Simulation summary

1. film of cubic CoGa (110) on cubic BaTe (100): r2SCAN+rVV10 with HSE06 band edges (remark: this method failed a lab check: a barrier's change between two metals on one substrate) electron barrier 0.475 eV, hole barrier 1.57 eV
2. film of ζ-Fe2N-type W2C (010) on monoclinic ZrS3 (001): r2SCAN+rVV10 with HSE06 band edges (remark: this method failed a lab check: a barrier's change between two metals on one substrate) electron barrier 0.307 eV, hole barrier 1.66 eV
3. film of CsCl-type HoRh (111) on monoclinic Sc2Si2O7 (010): r2SCAN+rVV10 with HSE06 band edges (remark: this method failed a lab check: a barrier's change between two metals on one substrate; 4f levels left out) electron barrier 2.16 eV, hole barrier 4.23 eV
4. film of cubic RhSi (110) on tetragonal InGaP2 (112) [zincblende (110)]: r2SCAN+rVV10 with HSE06 band edges (remark: this method failed a lab check: a barrier's change between two metals on one substrate) electron barrier 0.848 eV, hole barrier 0.932 eV
5. film of hexagonal TaSi2 (10-10) on cubic AlAs (110): r2SCAN+rVV10 with HSE06 band edges (remark: this method failed a lab check: a barrier's change between two metals on one substrate) electron barrier 0.947 eV, hole barrier 1.03 eV
6. film of 1T-PtTe2 (0001) on rhombohedral NaInSe2 (10-11): r2SCAN+rVV10 with HSE06 band edges (remark: this method failed a lab check: a barrier's change between two metals on one substrate) electron barrier 0.475 eV, hole barrier 1.31 eV
7. RuAl (110) bonded to Sr-terminated SrHfO3 (101): r2SCAN+rVV10 with HSE06 band edges electron barrier 2.36 eV
8. monolayer GaS supported on HfN (100): r2SCAN+rVV10 with HSE06 band edges (remark: the sheet didn't stay whole; this method failed a lab check: a barrier's change between two contacts, against spectra) electron barrier 0.501 eV, hole barrier 2.77 eV
9. film of cubic HfN (100) on cubic K2O (111): r2SCAN+rVV10 with HSE06 band edges (remark: this method failed a lab check: a barrier's change between two metals on one substrate) electron barrier 1.80 eV, hole barrier 1.41 eV
10. CaGe2 on Si(111): r2SCAN with HSE06 band edges electron barrier 0.200 eV, hole barrier 0.919 eV
11. film of Mn5Si3-type Ti5Si3 (10-10) on SiC (110) (F-43m): r2SCAN+rVV10 with HSE06 band edges (remark: this method failed a lab check: a barrier's change between two metals on one substrate) electron barrier 0.639 eV, hole barrier 1.58 eV [lab value: Ti5Si3 on SiC (α): Schottky barrier for electrons = 0.9 eV (n-type, polycrystalline silicide contact)]
12. Cd/InGaP2 (110) stack: r2SCAN with HSE06 band edges (remark: this method failed a lab check: a barrier's change between two contacts on one III–V crystal; this method failed a lab check: a barrier's change between two nitrides or other such compounds on Si or Ge) electron barrier 1.01 eV, hole barrier 0.720 eV
13. Si0.8La0.2O1.9/4H-SiC: r2SCAN with hybrid band edges (remark: a learned potential made the glass; this method failed a lab check: barrier for electrons) electron barrier 2.45 eV
14. film of orthorhombic SrSn (111) on cubic Rb2S (110): r2SCAN+rVV10 with HSE06 band edges (remark: this method failed a lab check: a barrier's change between two metals on one substrate) electron barrier 0.527 eV, hole barrier 2.43 eV
15. film of orthorhombic BaAg2 (011) on monoclinic Y2SiO5 (10-1): r2SCAN+rVV10 with HSE06 band edges (remark: this method failed a lab check: a barrier's change between two metals on one substrate) electron barrier 1.67 eV, hole barrier 4.89 eV
16. film of body-centered cubic Mo (110) on trigonal Si3N4 (10-10): r2SCAN+rVV10 with HSE06 band edges (remark: this method failed a lab check: a barrier's change between two metals on one substrate) electron barrier 3.61 eV, hole barrier 2.53 eV
17. film of tetragonal TaMoN (001) on orthorhombic Ca2Si (100): r2SCAN+rVV10 with HSE06 band edges (remark: this method failed a lab check: a barrier's change between two metals on one substrate) electron barrier 0.275 eV, hole barrier 0.401 eV
18. film of monoclinic Ta2Se3 (10-1) on rhombohedral NaInSe2 (11-20): r2SCAN+rVV10 with HSE06 band edges (remark: this method failed a lab check: a barrier's change between two metals on one substrate) electron barrier 0.482 eV, hole barrier 1.30 eV
19. film of tetragonal WSi2 (101) on hexagonal MoS2 (0001): r2SCAN+rVV10 with HSE06 band edges (remark: this method failed a lab check: a barrier's change between two metals on one substrate) electron barrier 0.919 eV, hole barrier 0.528 eV
20. Pm-3n W(100) on Fm-3m ScN(100): r2SCAN+rVV10 with HSE06 band edges (remark: this method failed a lab check: a barrier's change between two metals on one substrate) electron barrier -0.0631 eV, hole barrier 0.986 eV
21. film of orthorhombic Mo2C (101) on rhombohedral NaYS2 (0001): r2SCAN+rVV10 with HSE06 band edges (remark: this method failed a lab check: a barrier's change between two metals on one substrate) electron barrier 0.279 eV, hole barrier 2.90 eV
22. film of hexagonal MnSb (10-11) on hexagonal SrIn2P2 (0001), fit 2: r2SCAN+rVV10 with HSE06 band edges (remark: this method failed a lab check: a barrier's change between two metals on one substrate) electron barrier 0.792 eV, hole barrier 0.210 eV
23. P4/mmm NbIr(100) on Cc Cu2GeSe3(010): r2SCAN+rVV10 with HSE06 band edges (remark: this method failed a lab check: a barrier's change between two metals on one substrate) electron barrier 0.114 eV, hole barrier 0.370 eV
24. P63/mmc C(0001) on C2/m Ga2O3(100): r2SCAN+rVV10 with HSE06 band edges (remark: this method failed a lab check: a barrier's change between two metals on one substrate) electron barrier 0.636 eV, hole barrier 3.53 eV [lab value: C on Ga2O3 (β): Schottky barrier for electrons = 1.5 eV (single crystal, (-201) face, graphitic carbon contact, after annealing at 595 K in N2, I-V)]